DFT results

scandium disilicate in P21/c was studied in r²SCAN, where its static dielectric constant κ equals 10.4.